DFT results

Crystal  Space group  System  Functional  Remark  Result
MnVO2  R-3m  -  r2SCAN+U  -  volume 10.5 Å³ per atom
KSc27As24Te6  P31m  -  r2SCAN+rVV10  -  formation energy -1.54 eV per atom
GeSi<sub>4</sub>As  R-3m  -  r2SCAN+D4  -  density 3.37 g/cm³; energy above competing phases 33 meV/atom
PbO (lead monoxide)  Pnma  -  r2SCAN+rVV10  -  shear modulus 10 GPa; Young's modulus 27 GPa
CaWN<sub>2</sub>  P-6m2  -  r²SCAN  -  density 9.36 g/cm³; energy above competing phases 22 meV/atom; cohesive energy 5.98 eV/atom
CrB-type nickel monoboride  -  -  r²SCAN  -  shear modulus 121 GPa; Young's modulus 318 GPa
chalcopyrite BeGeN<sub>2</sub>  -  -  r²SCAN  -  bulk modulus 209 GPa
Zn<sub>4</sub>PS<sub>2</sub>Br  I-42m  -  HSE  -  calculated band gap 2.66 eV
Ca2NbO4F  Pnma  -  HSE  -  volume 14.7 Å³ per atom
Ac<sub>3</sub>BiO  Pm-3m  -  r2SCAN+rVV10  -  density 10.25 g/cm³; energy above competing phases 281 meV/atom; cohesive energy 4.85 eV/atom; states at Fermi level 1.13 per eV per atom
Bi8In3IrTa3SbO28  P1  (101) surface  r²SCAN  may be polar  surface energy 0.93 J/m²
Ti2AuB3  P-3m1  -  r²SCAN  -  volume 10.8 Å³ per atom